Simulation summary

1. WCuNi6 (space group No. 123): EAM (force field) elastic constant C44 126.6 GPa, Poisson's ratio (Hill average) 0.359, longitudinal speed of sound in a polycrystal 4.894 km/s, transverse speed of sound in a polycrystal 2.292 km/s, elastic Debye temperature 341.3 K
2. AgIn2F7 (space group R-3m): HSE06 theoretical smallest direct gap 2.612 eV